Q: What does PBEsol give for the Ag8Au3 (100) surface (C2/m) (13.1 Å film)?
A: The specific surface energy is 1.2 J/m2.

Q: What does HSE06 give for the In2TaTi3C2 (11-20) surface (P3m1) (7.8 Å film)?
A: The theoretical electronic band gap is 0.0 eV.

Task: estimate the MACE-MPA-0 (machine-learned potential) result for Ir6Hf3Sc2Y (Immm) (remark: doubtful: this method may have relaxed the cell to another structure than the given one).
Answer: polycrystalline shear modulus in the Voigt-Reuss-Hill approximation 31.52 GPa, E_Hill 88.80 GPa and energy of mixing ΔE_mix (reference states: ScHfIr2 and YHfIr2, both in space group I4/mmm) 5.682 meV atom⁻¹

Q: What does r2SCAN+rVV10+SOC give for the MgBa2S2I2 (100) surface (I4/mmm) (7.4 Å film)?
A: The electron affinity is 2.3 eV.

Q: What does WC give for the Cu3Zr (0001) surface (P63/mmc) (4.2 Å film) (remark: doubtful)?
A: The density of states N(E) averaged over approximately EF ± 0.2 eV is 0.937 states/eV per atom.

Q: What does LDA give for a film, in (11-20) orientation, of CuNiLa2O6 (about 11 Å thick, with S for the outermost O)?
A: The work function φ is 6.7 eV.

Q: What does HSE03 give for the Ca4Sr8Ba (100) surface (I4/m) (22.1 Å film) (remark: doubtful: it includes the strain energy of another functional's geometry)?
A: The specific surface energy is 0.4 J/m2.

Task: estimate the SevenNet-0 (machine-learned potential) result for K2RhF6 (potassium hexafluororhodate(IV)) (P-3m1).
Answer: heat of formation -2.2 eV/atom

Q: What does HSE06 give for a neutral vacancy on the molybdenum sublattice in MoSnSe4 (Cm) (36-atom cell, from the pure elements) (remark: doubtful: it includes the strain energy of another functional's geometry)?
A: The defect formation energy is 1.6 eV.

Task: estimate the r2SCAN result for a 2D form of ReW2S4Se2 (Cm) (1 layer) (remark: doubtful).
Answer: work function φ 4.1 eV

Task: estimate the LDA result for a neutral vacancy on the sulfur sublattice (next to 2 Ta and 1 W) in a sheet of WTaS2Se2 (36-atom cell, from the pure elements) (remark: doubtful: it includes the strain energy of another functional's geometry).
Answer: defect formation energy 3.5 eV

Task: estimate the r2SCAN+D3(BJ) result for a 2D form of BiHfTe (R-3m) (1 layer).
Answer: theoretical electronic band gap 0.0 eV